Relaxed structures from a DFT study of an ordered monolayer of the amine C6H7N (R-NH2 → RNH2*, R = phenyl) on bare NiAl(110)

They can include metastable forms, forms that only their symmetry keeps from distorting, and reference structures, such as a clean host or a free molecule. Many lattices were held, and may come from another functional. Learned potentials proposed many of the starting structures, and made any amorphous part.

A slab (16 Al, 12 C, 14 H, 2 N and 16 Ni atoms), relaxed in rev-vdW-DF2 with the first 16 atoms held:
60
Lattice="5.7149 0 0 0 8.0821 0 0 0 30" pbc="T T F"
Al 1.429 0 1
Al 4.286 0 1
Ni 0 2.021 1
Ni 2.857 2.021 1
Al 1.429 4.041 1
Al 4.286 4.041 1
Ni 0 6.062 1
Ni 2.857 6.062 1
Ni 0 0 3.021
Ni 2.857 0 3.021
Al 1.429 2.021 3.021
Al 4.286 2.021 3.021
Ni 0 4.041 3.021
Ni 2.857 4.041 3.021
Al 1.429 6.062 3.021
Al 4.286 6.062 3.021
Al 4.286 0.011 5.036
Ni 2.84 2.021 5.043
Al 1.43 4.053 5.039
Ni 5.698 6.062 5.049
Ni 0.019 2.021 5.051
Al 4.286 4.039 5.063
Ni 2.874 6.062 5.05
Al 1.429 8.08 5.063
Ni 2.888 0.016 6.961
Ni 5.681 0.017 6.962
Ni 0.031 4.058 6.963
Ni 2.829 4.061 6.967
Al 4.285 2.058 7.153
Al 1.428 6.1 7.165
Al 1.439 2.058 7.347
Al 4.278 6.1 7.352
H 0.58 0.824 9.337
H 3.599 4.762 9.413
H 2.233 0.787 9.473
N 1.415 1.417 9.487
H 5.229 5.048 9.455
N 4.306 5.509 9.503
H 5.045 2.864 10.243
H 0.403 7.132 10.585
C 1.331 2.197 10.679
C 4.141 6.277 10.693
C 0.159 2.911 10.956
H 2.149 5.533 11.078
C 5.185 7.089 11.154
H 3.308 1.667 11.369
C 2.952 6.191 11.426
C 2.4 2.239 11.578
C 0.051 3.637 12.143
H 4.849 4.19 12.354
C 5.051 7.783 12.358
C 2.83 6.878 12.635
H 0.158 0.33 12.711
C 2.28 2.958 12.769
C 1.106 3.655 13.06
C 3.878 7.67 13.11
H 1.911 6.775 13.216
H 3.11 2.96 13.479
H 1.013 4.214 13.993
H 3.777 0.123 14.056

A slab (16 Al, 12 C, 14 H, 2 N and 16 Ni atoms), relaxed in rev-vdW-DF2 with the first 16 atoms held:
60
Lattice="-5.7149 4.0411 0 -5.7149 -4.0411 0 0 0 30" pbc="T T F"
Ni -5.715 -2.02 1
Ni -2.857 -2.02 1
Al -10.001 0 1
Al -7.144 0 1
Al -4.286 0 1
Al -1.429 0 1
Ni -5.715 2.021 1
Ni -2.857 2.021 1
Al -7.144 -2.021 3.021
Al -4.286 -2.021 3.021
Ni -8.572 0 3.021
Ni -5.715 0 3.021
Ni -2.857 0 3.021
Ni 0 0 3.021
Al -7.144 2.021 3.021
Al -4.286 2.021 3.021
Ni -5.703 -2.022 5.045
Ni -2.87 -2.02 5.041
Al -7.146 0.001 5.033
Al -1.431 0.001 5.033
Ni -5.702 2.019 5.046
Ni -2.87 2.021 5.042
Al -10 0.003 5.064
Al -4.285 0.003 5.064
Ni -5.725 -4.03 6.961
Ni -8.564 0.015 6.969
Ni -5.726 0.01 6.961
Ni -2.848 0.015 6.969
Al -7.148 -2.005 7.138
Al -7.149 2.036 7.137
Al -4.282 -1.976 7.356
Al -4.282 2.065 7.354
H -5.088 -3.248 9.37
H -5.089 0.795 9.367
N -4.337 -2.554 9.532
N -4.337 1.488 9.531
H -9.177 0.945 9.595
H -3.463 0.946 9.595
H -6.591 -1.254 10.089
H -6.592 2.789 10.086
C -4.581 -1.767 10.697
C -4.583 2.275 10.695
C -5.829 -1.153 10.87
C -5.83 2.89 10.868
H -8.337 -2.09 11.532
H -8.336 1.949 11.533
C -3.589 -1.603 11.667
C -3.591 2.44 11.665
C -6.081 -0.412 12.026
C -6.082 3.632 12.023
H -1.339 0.072 12.148
H -7.053 0.068 12.151
C -9.571 -0.868 12.823
C -3.854 -0.869 12.824
C -10.821 -0.275 13.012
C -5.104 -0.277 13.015
H -8.796 -0.768 13.587
H -3.078 -0.769 13.588
H -5.31 -3.73 13.911
H -5.308 0.308 13.914

A slab (16 Al, 12 C, 14 H, 2 N and 16 Ni atoms), relaxed in rev-vdW-DF2 with the first 16 atoms held:
60
Lattice="-8.5724 4.0411 0 -2.8575 -4.0411 0 0 0 30" pbc="T T F"
Ni -5.715 -2.02 1
Ni -2.857 -2.02 1
Al -10.001 0 1
Al -7.144 0 1
Al -4.286 0 1
Al -1.429 0 1
Ni -8.572 2.021 1
Ni -5.715 2.021 1
Al -4.286 -2.021 3.021
Al -1.429 -2.021 3.021
Ni -8.572 0 3.021
Ni -5.715 0 3.021
Ni -2.857 0 3.021
Ni 0 0 3.021
Al -7.144 2.021 3.021
Al -4.286 2.021 3.021
Ni -5.701 -2.024 5.045
Al -10 0.011 5.048
Al -4.287 0.006 5.043
Ni -8.55 2.02 5.044
Ni -2.883 -2.025 5.06
Al -7.142 -0.007 5.053
Al -1.432 -0.012 5.058
Ni -5.734 2.02 5.061
Ni -11.414 0.01 6.975
Ni -8.571 0.007 6.97
Ni -5.699 0.001 6.966
Ni -2.884 -0.019 6.973
Al -1.416 -2.001 7.147
Al -7.135 -2.011 7.165
Al -4.327 -2.045 7.349
Al -7.153 2.046 7.366
H -5.886 1.425 9.43
N -6.898 1.638 9.527
H -3.236 -2.702 9.572
N -4.056 -2.081 9.566
H -9.743 0.242 9.588
H -7.37 0.723 9.582
H -3.731 -1.112 9.698
C -5.014 -2.473 10.543
H -5.973 -0.553 10.569
C -9.964 -0.195 10.571
H -1.372 -0.428 10.728
C -7.16 2.456 10.688
C -5.982 -1.563 10.978
C -2.139 0.271 11.072
H -10.162 1.684 11.593
C -10.213 0.6 11.691
C -7.44 1.875 11.929
C -6.908 -1.937 11.953
C -3.068 -0.093 12.05
H -7.455 0.789 12.025
H -7.66 -1.224 12.298
H -3.051 -1.1 12.472
C -4.027 0.819 12.494
C -10.511 0.026 12.927
C -7.691 2.676 13.044
H -4.753 0.526 13.256
H -10.713 0.658 13.795
H -7.914 2.208 14.005

A slab (16 Al and 16 Ni atoms), relaxed in rev-vdW-DF2 with the first 16 atoms held:
32
Lattice="-8.5724 4.0411 0 -2.8575 -4.0411 0 0 0 30" pbc="T T F"
Ni -5.715 -2.02 1
Ni -2.857 -2.02 1
Al -10.001 0 1
Al -7.144 0 1
Al -4.286 0 1
Al -1.429 0 1
Ni -8.572 2.021 1
Ni -5.715 2.021 1
Al -4.286 -2.02 3.021
Al -1.429 -2.02 3.021
Ni -8.572 0 3.021
Ni -5.715 0 3.021
Ni -2.857 0 3.021
Ni 0 0 3.021
Al -7.144 2.021 3.021
Al -4.286 2.021 3.021
Ni -5.714 -2.02 5.036
Ni -2.856 -2.021 5.036
Ni -8.573 2.021 5.036
Ni -5.716 2.02 5.034
Al -10.001 -0.001 5.068
Al -7.144 -0.001 5.067
Al -4.286 0 5.067
Al -1.429 0.001 5.067
Ni -8.572 0 7.002
Ni -5.715 0 7.002
Ni -2.857 0 7.002
Ni -0.001 0 7.003
Al -4.287 -2.02 7.199
Al -1.429 -2.021 7.199
Al -7.143 2.021 7.198
Al -4.286 2.021 7.199

A slab (20 Al, 12 C, 14 H, 2 N and 20 Ni atoms), relaxed in rev-vdW-DF2 with the first 20 atoms held:
68
Lattice="-8.5724 8.0821 0 -2.8575 -4.0411 0 0 0 30" pbc="T T F"
Ni -2.857 -2.02 1
Al -4.286 0 1
Al -1.429 0 1
Ni -8.572 2.021 1
Ni -5.715 2.021 1
Ni -2.858 2.021 1
Al -10.001 4.041 1
Al -7.144 4.041 1
Al -4.286 4.041 1
Ni -8.572 6.062 1
Al -4.286 -2.021 3.021
Al -1.429 -2.021 3.021
Ni -5.715 0 3.021
Ni -2.857 0 3.021
Ni 0 0 3.021
Al -7.144 2.021 3.021
Al -4.286 2.021 3.021
Ni -8.572 4.041 3.021
Ni -5.715 4.041 3.021
Al -7.144 6.062 3.021
Ni -5.734 2.027 5.048
Ni -2.842 2.026 5.049
Al -4.288 4.035 5.044
Ni -8.575 6.063 5.019
Ni -2.87 -2.011 5.072
Al -4.288 0.009 5.066
Al -1.418 0 5.056
Ni -8.555 2.026 5.06
Al -10.007 4.042 5.053
Al -7.146 4.047 5.066
Ni -5.749 -0.001 6.977
Ni -2.831 0 6.968
Ni -11.418 4.041 7.003
Ni -8.596 4.028 6.984
Ni -5.696 4.035 6.971
Al -4.29 1.998 7.171
Al -7.157 6.035 7.163
Al -9.979 6.064 7.18
Al -4.285 -2.041 7.332
Al -7.15 2.003 7.366
N -4.262 -1.565 9.478
H -3.415 -0.977 9.516
H -5.075 -0.93 9.465
N -7.16 2.459 9.547
H -7.598 3.388 9.464
H -6.162 2.617 9.743
H -9.737 2.546 10.224
H -2.183 -2.843 10.546
C -4.319 -2.533 10.523
C -7.797 1.636 10.52
H -3.61 1.601 10.678
C -6.311 5.824 10.766
C -3.142 -3.129 10.989
H -5.997 0.549 11.014
C -2.698 1.133 11.062
C -7.071 0.651 11.2
C -6.94 5.001 11.703
H -8.011 5.125 11.89
C -0.348 -0.021 12.023
C -2.752 0.189 12.09
C -4.85 3.877 12.14
H -10.854 3.576 12.403
C -6.215 4.029 12.398
H -3.719 -0.097 12.514
C -1.577 -0.386 12.58
H -4.269 3.128 12.683
H -6.711 3.39 13.132
H -1.622 -1.117 13.39

A slab (20 Al, 12 C, 14 H, 2 N and 20 Ni atoms), relaxed in rev-vdW-DF2 with the first 20 atoms held:
68
Lattice="2.8575 8.0821 0 -5.7149 4.0411 0 0 0 30" pbc="T T F"
Ni -2.857 2.021 1
Ni 0 2.021 1
Al -4.286 4.041 1
Al -1.429 4.041 1
Al 1.429 4.041 1
Ni -2.857 6.062 1
Ni 0 6.062 1
Al -1.429 8.082 1
Al 1.429 8.082 1
Ni -2.858 10.103 1
Ni 0 0 3.021
Al -1.429 2.021 3.021
Ni -2.857 4.041 3.021
Ni 0 4.041 3.021
Al -4.286 6.062 3.021
Al -1.429 6.062 3.021
Al 1.429 6.062 3.021
Ni -2.857 8.082 3.021
Ni 0 8.082 3.021
Al -1.429 10.103 3.021
Ni 0.008 2.024 5.046
Al -1.432 4.044 5.043
Ni -2.877 6.066 5.046
Ni 0.004 6.064 5.029
Al 1.431 8.083 5.047
Ni -2.841 10.107 5.045
Al -4.287 4.043 5.067
Al 1.426 4.045 5.054
Al -1.422 8.08 5.053
Ni -0.011 10.105 5.057
Ni -2.854 4.045 6.977
Ni -0.006 4.039 6.972
Ni -2.855 8.074 6.957
Ni 0.011 8.077 6.982
Ni -2.859 12.116 6.981
Al -1.42 2.016 7.155
Al 1.431 6.049 7.178
Al -1.424 6.063 7.159
Al -1.437 10.077 7.348
Al -4.3 6.043 7.375
H -3.674 7.352 9.489
N -1.36 10.328 9.54
H -3.249 2.589 9.624
N -4.062 6.399 9.588
H -1.994 11.135 9.619
H -3.288 5.776 9.846
H -0.232 4.208 9.876
H 0.096 8.149 9.964
C 0.573 2.308 10.517
C -1.658 9.296 10.485
C -0.352 3.359 10.557
C -0.79 8.204 10.605
H -3.505 10.207 11.143
C -2.823 9.358 11.26
C 0.412 1.209 11.369
H -4.563 4.444 11.365
C -1.417 3.308 11.46
H -2.114 4.151 11.509
C -1.072 7.201 11.533
H -0.389 6.351 11.631
C -3.095 8.35 12.189
C -0.665 1.16 12.257
C -1.585 2.21 12.309
C -2.217 7.273 12.334
H -4 8.405 12.798
H 2.08 8.382 12.922
H -2.424 2.171 13.007
H -2.428 6.49 13.067

A slab (20 Al, 12 C, 14 H, 2 N and 20 Ni atoms), relaxed in rev-vdW-DF2 with the first 20 atoms held:
68
Lattice="2.8575 8.0821 0 -5.7149 4.0411 0 0 0 30" pbc="T T F"
Ni -2.857 2.021 1
Ni 0 2.021 1
Al -4.286 4.041 1
Al -1.429 4.041 1
Al 1.429 4.041 1
Ni -2.857 6.062 1
Ni 0 6.062 1
Al -1.429 8.082 1
Al 1.429 8.082 1
Ni -2.858 10.103 1
Ni 0 0 3.021
Al -1.429 2.021 3.021
Ni -2.857 4.041 3.021
Ni 0 4.041 3.021
Al -4.286 6.062 3.021
Al -1.429 6.062 3.021
Al 1.429 6.062 3.021
Ni -2.857 8.082 3.021
Ni 0 8.082 3.021
Al -1.429 10.103 3.021
Ni -2.857 2.022 5.022
Ni 0.007 2.019 5.028
Al 1.428 4.041 5.048
Ni -2.859 10.103 5.024
Al -4.288 4.041 5.06
Al -1.432 4.039 5.064
Ni -2.843 6.061 5.062
Ni -0.022 6.061 5.06
Al -1.426 8.084 5.062
Al 1.433 8.082 5.058
Ni -5.714 4.04 7.005
Ni -2.864 4.043 6.988
Ni 0.003 4.044 6.978
Ni -2.854 8.074 6.975
Ni 0.008 8.081 6.981
Al -1.428 2.03 7.179
Al -4.3 6.061 7.192
Al 1.443 6.055 7.159
Al -1.422 10.096 7.186
Al -1.438 6.055 7.408
N -1.264 6.08 9.543
H -0.592 5.325 9.736
H -0.775 6.97 9.74
H -3.138 7.934 9.829
H 1.175 8.801 9.931
H -3.058 10.964 10.013
C -2.439 5.962 10.366
C -3.337 7.033 10.418
N 2.108 6.46 10.738
C 0.718 8.436 10.856
H -1.999 3.95 11.018
H -0.636 10.09 11.012
C -2.701 4.788 11.074
H 0.536 3.736 11.25
C -4.485 6.933 11.204
H -3.107 9.783 11.256
C 1.167 7.219 11.41
C -0.303 9.157 11.474
C -3.851 4.699 11.862
C -4.746 5.77 11.933
H -4.042 3.791 12.437
H 0.071 1.653 12.55
C 0.569 6.76 12.601
C -0.89 8.701 12.658
H 0.901 5.814 13.041
C -0.443 7.497 13.214
H -1.679 9.275 13.152
H -0.893 7.122 14.135
